Simulation summary

compound; symmetry; case; functional; remark; M_tot per cell [μ_B]; highest spin moment of any atom [μ_B]
zinc-blende ZnS; F-43m; Ti substituting for Zn, 1 in 16; vdW-DF2; -; 1.927; 1.421
ilmenite-type ZnTiO3; R-3; Ga substituting for Zn, 1 in 8; hybrid DFT (HSE06); -; 1; 0.117
Ag3PSe4; P-43n, #218; neutral P vacancy defect, supercell of 32 atoms; vdW-DF2; doubtful: the cell's symmetry or starting geometry may have kept it from a lower structure; 0.992; 0.163
delafossite YCuO2; R-3m; Hg substituting for Cu, 1 in 7; DFT (r2SCAN); -; 1; 0.199